SCAN+rVV10 run on La3Y3Al2C2 [Fmmm] finished: N(E) within ~0.4 eV of E_F = 0.540 states/eV per atom
DFT (PBEsol) run on intermetallic Ti2Ni3Pd3 [C222, no. 21] (remark: doubtful: it relaxed to a cell whose proportions differ from the given one's by over 8%) finished: N(E) within ~0.4 eV of E_F = 0.908 states/eV per atom, G_VRH = 85.07 GPa, E_VRH = 224.3 GPa, largest normal-mode wavenumber at the simulation cell's Brillouin-zone center = 267.7 cm^-1, ΔE_mix vs. I4/mmm TiPd3 and I4/mmm TiNi3 = 39.81 meV atom⁻¹, Poisson's ratio (Hill) = 0.318
HSEsol run on Ba4Mn4Sn3Ge [I4mm] (remark: not the ground state) finished: N(E) within ~0.4 eV of E_F = 0.285 states/eV per atom, spin polarization near E_F = -24.02 %, largest local magnetic moment (spin contribution) = 4.577 μ_B
AM05 run on lanthanum cobalt silver silicide (La2Co3AgSi4) [C222, no. 21] finished: N(E) within ~0.4 eV of E_F = 0.773 states/eV per atom, spin polarization near E_F = -6.07 %, largest local magnetic moment (spin contribution) = 0.784 μ_B